Computed values

Q: What does DFT-LDA give for HfIrSn (space group F4̄3m)?
A: The bulk modulus is 179 GPa.

Q: What does SevenNet-0 (machine-learned potential) give for Ni₁₀SnGe (space group C2/m)?
A: The bulk modulus is 191 GPa.

Task: estimate the PET-OMat-S (machine-learned potential) result for Ca₂EuZn₂Ga (space group I4/mmm).
Answer: bulk modulus 34 GPa

Q: What does PET-OMAD-S (machine-learned potential) give for Al₂AsSb (space group P3m1)?
A: The bulk modulus is 57 GPa.

Task: estimate the EAM (force field) result for Zr4Ta4Ag3Au (space group I4mm) (remark: doubtful: it relaxed to a cell whose proportions differ from the given one's by over 8%).
Answer: bulk modulus 133 GPa

Q: What does DFT-LDA give for half-Heusler ZrPtPb?
A: The bulk modulus is 145 GPa.

Task: estimate the HSE06 hybrid DFT result for ZrPd₂P₂ (space group P3̄m1).
Answer: bulk modulus 158 GPa

Task: estimate the MACE-MPA-0 (machine-learned potential) result for Be₃CdSe₂Te₂ (space group Fmm2).
Answer: bulk modulus 64 GPa

Task: estimate the GGA-PBEsol result for WNb₂CN₂ (space group Amm2).
Answer: bulk modulus 356 GPa

Task: estimate the PET-OMat-S (machine-learned potential) result for BaBi2S4 (space group Cmcm).
Answer: bulk modulus 52 GPa

Task: estimate the DFT-LDA result for CaCdO2 (space group Pnma) (remark: doubtful: the cell is unstable against strain in DFT).
Answer: bulk modulus 132 GPa

Task: estimate the PET-OMAD-S (machine-learned potential) result for Al₃PAs₂ (space group Imm2).
Answer: bulk modulus 72 GPa

Task: estimate the HSEsol result for CaNb₂O₆ (space group C2/m).
Answer: bulk modulus 108 GPa

Task: estimate the GGA-PBEsol result for CsLaO2 (space group R3m).
Answer: bulk modulus 68 GPa

Task: estimate the MACE-MPA-0 (machine-learned potential) result for Nb₄PdAg (space group Cmmm).
Answer: bulk modulus 160 GPa

Q: What does MACE-MPA-0 (machine-learned potential) give for TaNi6Tl (space group P4/mmm)?
A: The bulk modulus is 170 GPa.